First-principles data

| Formula | Space group | System | Theory | Energy relative to the unstrained structure [meV/atom] | Mean in-plane stress σ∥ (positive = tensile) [GPa] |
|---|---|---|---|---|---|
| wurtzite MgTe | P63mc | -1% biaxial strain in the (11-20) plane | DFT (PBEsol) | 1.026 | -0.472 |